With HSE, we obtain for the carbon-carbon pair (C_{N}–C_{N}) in w-aluminium nitride (charge +1, spin 1/2, about Cs symmetry, nucleus: N with 4 Al at 1.86 to 1.90 Å, 3.16 Å from the atom with the most spin, mean of 2 alike) (remark: this charge is never the stable one) an a_iso(¹⁴N) of 4.52 MHz, a dipolar hyperfine coupling T of ¹⁴N (A∥ = A_iso + 2T) of 1.33 MHz, a C_Q(¹⁴N) of -0.32 MHz, an asymmetry parameter of the electric-field-gradient (EFG) tensor of 0.50, a spin-up minus spin-down electron count in the atom's Voronoi cell of 0.023 electrons and a s-orbital spin population in the atom's PAW sphere of 0.002 electrons.

Calculations on a surface O atom (bonded to 2 Ga, and to Ta of the adsorbate; 1.5 Å below the adsorbate-free surface's top heavy atom) beside the adsorbed product of the step O-Ta(NtBu)(NEt2)2* + H2O → O-Ta(NtBu)(NEt2)(OH)* + HNEt2 (earlier: Ta(NtBu)(NEt2)3 binds at O-H and loses NEt2 as HNEt2) on amorphous InGaZnO₄ surface with OH at an areal density of 6.9 nm⁻² (θ = 0.86 nm⁻²) with HSE06 ΔSCF on r2SCAN+rVV10 geometries (remark: its lab check passed, but had no case like this; one small patch, and a learned potential made the glass; the surface is metastable, as it has a lower form; the product may have lower forms) yield an O 1s core-level binding energy (CLBE, from the surface's pre-adsorption vacuum level, aligned to one measured peak) of 535.28 eV and an O 1s CLS relative to the substrate component of 0.75 eV.

With DD-r2SCAN + one-dimensional multiphonon theory with HSE06 coupling, we obtain for Pd on Ga's site in zinc-blende GaAs (space group F-43m) (net spin 2 μB at charge +1 and 3 μB at charge 0) (remark: the spin is unsure; from an extrapolated curve; such values missed their lab check badly, and real capture can be far faster) a σ_p(T = 300 K) for direct multiphonon capture of a hole at a defect of charge 0 of 2.3e-14 cm².

Calculations on the gas-phase abstraction Ru(chd)(CO)3 + O → Ru(cyclo[CH2CHCHCHCHCH])(CO)3 + OH (chd: 1,3-cyclohexadiene) with transition-state theory with Eckart tunneling on PBE0-D3(BJ)//ωB97X-D3(BJ) (remark: not checked against measurements; in ωB97M-V at 300 °C it's limited by collisions, so only an upper bound; a far lower saddle may exist; overstated, as the saddle lies below the reactants; the pair may be trapped as a complex; a second search found a slower path, over a saddle) yield a log₁₀ of the second-order rate constant (cm³ molecule⁻¹ s⁻¹) in the infinite-pressure limit at 100 °C of -9.2, a log₁₀ of the second-order rate constant (cm³ molecule⁻¹ s⁻¹) in the infinite-pressure limit at 200 °C of -9.2, a log₁₀ of the second-order rate constant (cm³ molecule⁻¹ s⁻¹) in the infinite-pressure limit at 300 °C of -9.2 and a log₁₀ of the second-order rate constant (cm³ molecule⁻¹ s⁻¹) in the infinite-pressure limit at 400 °C of -9.1.

With r2SCAN ΔSCF on r2SCAN+rVV10 geometries, we obtain for a surface Co atom (bonded to 9 Co, and to N of the adsorbate; 0.1 Å above the adsorbate-free surface's top heavy atom; one of 3 alike) beside the adsorbed product of the step Ti(NMe2)4 → Ti(NMe2)3* + NMe2* on bare Co(0001) (coverage 1.19 per nm²) (remark: its lab check passed, but had no case like this; the product may have lower forms; about the mean of a spin-split line) a Co 2p3/2 CLS relative to the substrate component of -0.05 eV, a Co 2p3/2 initial-state shift vs. the substrate line of -0.08 eV and a final-state contribution to the Co 2p3/2 core-level shift relative to the substrate peak of 0.03 eV.

With transition-state theory on RPBE//r2SCAN+rVV10, we obtain for the etch step (*N)2Si(OH)2 + H2O(g) → (*N)Si(OH)3 + *NH (H2O breaking the Si-N back bond, with a neighbouring group of the surface as the proton's relay; once the site has reacted with 1 H2O) on β-Si₃N₄(10-10) with NH₂ and NH coverages of 4.5 and 4.5 nm⁻² (simulation cell of 1.32 nm²) (remark: r2SCAN+rVV10 missed its lab check on barriers) a log₁₀[r(1 Torr, 25 °C)/s⁻¹] for reaction from the gas phase (r per free site) of -25.6, a log₁₀[r(1 Torr, 250 °C)/s⁻¹] for reaction from the gas phase (r per free site) of -13.6, a log₁₀[r(1 Torr, 600 °C)/s⁻¹] for reaction from the gas phase (r per free site) of -7.1, a log10 of the rate constant in s⁻¹ for passage from the adsorbed state through the TS at 25 °C of -18.9 and a log10 of the rate constant in s⁻¹ for passage from the adsorbed state through the TS at 250 °C of -5.5.

Calculations on the gas-phase abstraction Ir(Me-amd)(CO)₂ + NH₂ → Ir(CH₃NC(CH₂)NCH₃)(CO)₂ + NH₃ (Me-amd: N,N'-dimethylacetamidinate) with transition-state theory with Eckart tunneling on ωB97M-V//ωB97X-D3(BJ) (remark: not checked against measurements) yield a log10(k_∞/k_coll) at 100 °C of -7.7, a log10(k_∞/k_coll) at 200 °C of -7.1, a log10(k_∞/k_coll) at 300 °C of -6.7 and a log10(k_∞/k_coll) at 400 °C of -6.3.

With RPBE//rev-vdW-DF2, we obtain for the reaction Al(EtCp)Cl* → AlCl* + (EtCp)* on Al-terminated NiAl(100) (remark: an adsorbate's ring lies on the surface, and has nearly left its metal; the barrier may be far too high, as the path may not begin at the reactant's lowest pose; no saddle, as the path falls straight to the products) an activation energy along the proposed path, from the adsorbed reactant of 0.06 eV.

Calculations on Sc on Ga's site next to interstitial N in wurtzite GaN (space group P63mc) (net spin 2 μB at charge +1 and 1 μB at charge 0) with HSE (remark: such energies were too low in their lab check) yield a vertical transition energy for radiative electron capture, initial charge state +1 of 0.57 eV, a vertical electron photoionization energy of the defect in charge state 0 of 2.81 eV, a vertical emission energy for radiative hole capture at charge state 0 of 0.41 eV and a vertical photoionization energy for hole emission from charge state +1 of 2.65 eV.

Calculations on a Si atom (bonded to 3 O at 1.61 to 1.62 Å and 1 Si at 2.31 Å; bonded to the added O; 0.2 Å into the Si from the Si/SiO2 interface at the channel's upper face) at interstitial O (charge 0; 0.8 Å into the Si from the Si/SiO2 interface at the channel's upper face) in a stack of HfO₂ on SiO₂/Si(001) with r2SCAN ΔSCF on HSE06 geometries (remark: atoms' shifts narrowly missed their lab check; one small model of the interface; the frozen core made Si's shifts 12% too large in test molecules) yield a Si 2p binding energy shift with respect to the same atom without the defect of 0.49 eV.

Calculations on Si₃H₈ adsorbed on the CH₂CHCH₂-precovered (1.7 nm⁻²), Ni/Si-terminated NiSi(111) surface (in-plane cell area 1.16 nm²) with rev-vdW-DF2 (remark: this method missed its lab check on clean surfaces; an adsorbed state may be short-lived) yield a coverage-induced change in adsorption energy from the clean surface (positive if weaker) of -0.03 eV.

Calculations on the aluminum-arsenic pair (Al_{Si}–As_{Si}) in alpha-quartz silicon(IV) oxide (space group P3₂21) (total magnetic moment 0 μB for q = 0 and 1 μB for q = -1) with HSE06 + one-dimensional multiphonon theory (remark: one charge is never the lowest (negative U); near or past the s-wave limit, so it only shows fast capture; such values missed their lab check badly, and real capture can be far faster) yield a σ_n(T = 300 K) for direct multiphonon capture of an electron at a defect of charge 0 of 2e-13 cm², a σ_n(T = 150 K) for direct multiphonon capture of an electron at a defect of charge 0 of 3e-13 cm², a σ_n(T = 450 K) for direct multiphonon capture of an electron at a defect of charge 0 of 1.5e-13 cm², a C_n (300 K, direct multiphonon capture, defect charge q = 0 before capture) of 3.4e-06 cm³/s and an activation energy of the electron capture cross-section near 300 K, charge state 0 of -0.02 eV.

With rev-vdW-DF2, we obtain for atomic O on the stepped Ir(211) surface (1.4 O atoms/nm², most stable site) a height h of O above the top atoms of the bare surface of 1.36 Å, an O–Ir nearest-neighbour distance of 1.92 Å and a Bader charge on O of -0.70 e.

With r²SCAN, we obtain for Re diffusion along the Σ5(210)[001] STGB in fcc Rh (remark: this method missed its lab check) an energy difference between substitutional Re and the most stable state of Re there of 0.00 eV, an energy of the Re–vacancy complex on Rh sites above the most stable Re configuration there of 1.11 eV and a relative stability of the Re interstitial/interstitialcy (energy above the lowest-energy Re state there) of 1.22 eV.

Calculations on the loss of one H atom from adsorbed N₂H₄ to the Mo(321) surface, leaving NH₂NH* and H*, at a fluorine precoverage of 10.8 atoms per nm² (in-plane cell area 1.11 nm²) with r2SCAN+rVV10//rev-vdW-DF2 (remark: the same calculation in rev-vdW-DF2 missed its lab check on clean surfaces' barriers) yield a reverse activation energy relative to the separately adsorbed products of 1.24 eV and a ΔE_TS relative to the clean surface (gas-phase reference for both) of 0.75 eV.

With r²SCAN, we obtain for Si substituting for Ni at the coincidence interface of Si-terminated NiSi2(111) with N-terminated TiN(111) (most favourable site, a single antisite atom per 0.88 nm², 7:12 in-plane cell ratio, misoriented by 10.9°, TiN strained -2.8%/-2.8%) (remark: an idealized interface, with no sites tried inside the TiN) a shortest Si-Si bond length at the antisite atom of 2.37 Å, a distance from the Si antisite atom to the nearest N atom of 2.97 Å, a Bader charge of the Si antisite of -0.18 e and a Voronoi cell volume of the Si antisite atom of 15.6 Å3.

Calculations on Si-substituted Mo site at the tetragonal MoSi₂(110)–bcc Ta(110) coincidence-lattice interface (substituting on the most compressed Mo site, one antisite atom per 1.06 nm², matched at 3:7 surface cells, rotated by 24.7°, Ta strained by 1.4% and -3.1%) with r²SCAN (remark: not checked against measurements; an idealized interface, with no sites tried inside the Ta) yield a solute segregation energy, referenced to a substitutional site in bulk MoSi₂ (negative values favour segregation) of -1.01 eV.

Calculations on an O atom (bonded to 4 In; 2.99 Å from the defect) at interstitial H (charge +1; as a hydroxyl; nearest metals In at 2.7 Å, In at 2.7 Å, In at 2.8 Å, Ga at 3.0 Å and Ga at 3.4 Å) in amorphous In-Ga oxide (In:Ga = 1:1) with r²SCAN (remark: such values missed their lab check; a learned potential made the glass) yield an electric quadrupole coupling constant C_Q of the O-17 nucleus of 1.66 MHz and an EFG tensor asymmetry of 0.73.

With r2SCAN+rVV10, we obtain for the etch reaction HfF4(s) + 3 iPrOH(g) → HfF(OiPr)3(g) + 3 HF(g) of bulk HfF₄ crystal (space group C2/c) a ΔE_rxn per atom removed (overall reaction) of 3.95 eV.

Calculations on a Zn atom (bonded to 4 O; to 3 O without the defect; 3.83 Å from the defect) at interstitial H (charge +1; as a hydroxyl; nearest metals Ga at 2.3 Å, Ga at 2.4 Å, Ga at 2.6 Å, Zn at 2.6 Å and Zn at 3.0 Å) in a-GaZnO (Ga:Zn = 2:1) with r²SCAN (remark: such values missed their lab check; a learned potential made the glass) yield a C_Q(⁶⁷Zn) of 34.8 MHz and an EFG tensor asymmetry of 0.50.

Calculations on randomly distributed Cu_Al substitutional defects in aluminium (space group Fm-3m) (mean over directions with stationary atoms, 5.8 defects for every 100 sites of the host lattice) with PBEsol + Kubo-Greenwood yield a residual (zero-temperature) resistivity of 3.5 micro-ohm cm and a residual resistivity per unit defect concentration of 0.61 μΩ cm per % of sites.

Calculations on a surface O atom (bonded to H and 2 Al, and to In of the adsorbate; donating 2 H bonds to O; level with the adsorbate-free surface's top heavy atom; one of 3 alike) beside intact adsorbed InI3 on hydroxylated α-Al₂O₃(0001) termination with 15.3 μ-OH/nm² (θ = 0.73 nm⁻²) with r2SCAN on r2SCAN+rVV10 geometries yield a ground-state Bader charge of O of -1.49 e, a QTAIM charge of O in the presence of the core hole, including the hole's charge of -0.93 e and a range of initial-state O 1s core-level shifts among like atoms (max − min) of 0.13 eV.

With RPBE//rev-vdW-DF2, we obtain for the reaction CH3CH2OH* → CH2CH2OH* + H* on Ru(0001) precovered with 1.9 chd per nm² (1.59 nm² cell, chd: 1,3-cyclohexadiene) (remark: any barrier to entering the layer is left out) a transition-state energy relative to the gas-phase reactant of 1.36 eV.

With HSE06 ΔSCF on r2SCAN+rVV10 geometries, we obtain for an O atom (in C8H19N2OW; bonded to H and W, and to Hf of the surface) of the adsorbed product of the step O-W(NtBu)2(NMe2)* + H2O → O-W(NtBu)2(OH)* + HNMe2 (earlier: W(NtBu)2(NMe2)2 binds at O-H and loses NMe2 as HNMe2) on OH-terminated m-HfO₂(-111) (terminal OH: 2.3 nm⁻², bridging OH: 2.3 nm⁻²) (θ = 0.76 nm⁻²) (remark: its lab check passed, but had no case like this; the product may have lower forms) an O 1s core-level binding energy (CLBE, from the surface's pre-adsorption vacuum level, aligned to one measured peak) of 537.58 eV and an O 1s CLS relative to the substrate component of 2.38 eV.

With r2SCAN-D4/SMD//B3LYP-D4, we obtain for the cleavage of the Si-N bond in Si(NH₂)(OH)₂-NHSiH₃ (Si3N4 cluster model) by aqueous HF in the presence of H₃PO₄ (extra explicit H2O: 3, etchant: 1 mol/L, preassociated, mechanism: associative) (remark: this method missed its lab check) a Gibbs energy of the third reaction intermediate (adduct) minus the summed Gibbs energies of the individual reactants at 25 °C of -71.3 kJ mol⁻¹, a Gibbs free energy of the fourth transition state (3 H transfers) relative to the separated reactants at 25 °C of -30.9 kJ mol⁻¹, a G(INT4, adduct) − G(separated reactants) at 25 °C of -26.7 kJ mol⁻¹, a free energy of TS5 (Si-O bond breaking) at 25 °C with respect to the separated reactants of -17.2 kJ mol⁻¹, a Gibbs free energy of the fifth intermediate (adduct) relative to the separated reactants at 25 °C of -66.0 kJ mol⁻¹ and a product-complex free energy at 25 °C, referenced to the free reactants of -93.4 kJ mol⁻¹.

Calculations on Ar migration by the interstitial mechanism in TiC (space group Fm-3m) (at rest Ar takes a site of C and pushes that atom out, at the highest saddle for diffusion in three dimensions, Ar next to 3 Ti and 4 C, host C displaced off the lattice sites) with r²SCAN yield a vibrational quantum of Ar for the lower of two modes orthogonal to the reaction coordinate (rigid host) of 29 meV and a higher vibrational energy ħω of Ar perpendicular to the migration path (host atoms fixed) of 69 meV.

With r²SCAN, we obtain for an O atom (bonded to 3 In; 3.65 Å from the defect) at an O vacancy (charge +2; the missing O was bonded to 3 In; nearest metals In at 2.0 Å, In at 2.1 Å, In at 2.2 Å, In at 3.4 Å and In at 3.6 Å) in amorphous In₂O₃ (a-In₂O₃) (remark: not checked against measurements; a learned potential made the glass; without the cell's charged background, about 0.2 eV higher per unit of positive charge; with the core hole its sign may differ) an initial-state O 1s core-level shift (CLS) from the mean O binding energy in the defect-free film of -0.26 eV and an initial-state chemical shift of the O 1s XPS binding energy from the same atom's defect-free value of -0.04 eV.

Calculations on the gas-phase reaction NiCl₂ + CH₃C(O)OH → Ni(CH₃C(O)O)Cl + HCl with CCSD(T)//ωB97X-D3(BJ) (remark: the same calculation in ωB97M-V missed its lab check on activation energies; its basis overbinds saddles with such heavy atoms, so the barrier is probably too low) yield an activation enthalpy ΔH‡ at 298 K for the triplet pathway from isolated reactants of -42.5 kJ mol⁻¹.

With r²SCAN, we obtain for Co substituting for Si at the coincidence interface of tetragonal WSi2(110) with Si-terminated 3C-SiC(111) (one solute atom per 0.71 nm², matched at 4:9 surface cells, rotated by 0.2°, SiC strained by -1.7% and -2.5%) (remark: this method missed its lab check; an idealized interface, with no sites tried inside the SiC; may not be fully relaxed; includes a transfer of charge that parted faces wouldn't have) a Rice-Wang strengthening energy per solute atom (positive = strengthening, negative = embrittling), solute remaining on the SiC surface of 1.26 eV and a change in ideal work of separation per unit area on solute segregation, solute remaining on the SiC surface of 0.28 J/m^2.

With LAK on r2SCAN geometries, we obtain for an O atom (bonded to 2 Ga and 2 Zn; 3.57 Å from the defect) at an O vacancy with one H 2.5 Å away (charge -1; as H on metal; the missing O was bonded to 1 Ga and 2 Zn; the metals nearest to the vacant site are Ga at 1.6 Å, Zn at 1.7 Å, Zn at 2.2 Å, Ga at 2.9 Å and Ga at 3.3 Å) in a-GaZnO (Ga:Zn = 1:1) (remark: such values missed their lab check; a learned potential made the glass; metals trap two of the electrons) an electric quadrupole coupling constant C_Q of the O-17 nucleus of -3.05 MHz.

Calculations on a 3-atom Ir cluster on bare monoclinic WO3(001) (lowest form found, unreacted with the surface) with GGA-PBEsol (remark: the same calculation in r2SCAN+rVV10 missed its lab check) yield an energy per metal atom referenced to the bulk phase of the metal of 2.99 eV and an average binding energy per atom of the supported cluster, free-atom reference (positive = bound) of 5.39 eV.

With a mean-field microkinetic model on optB88-vdW//rev-vdW-DF2 (worse than guessing on published processes), we obtain for thermal MoSi₂ ALD (Mo(C₆H₆)₂ → SiH₃Cl) on the Si-terminated (10-11) face of hexagonal-phase MoSi₂ (doses: 10 Pa for 2 s then 100 Pa for 10 s, with 5 s purges) (remark: this model missed its lab check; the model has no sink for the precursor's carbon, so any that stays limits growth; some by-products' volatility is assumed; no growth of MoSi2, with solid SiC favoured; that may be false, as this functional puts deposition too far uphill) a net growth per cycle (GPC) of Mo at 400 °C of 0.00 atoms/nm² and a net growth per cycle (GPC) of Si at 400 °C of 0.0066 atoms/nm².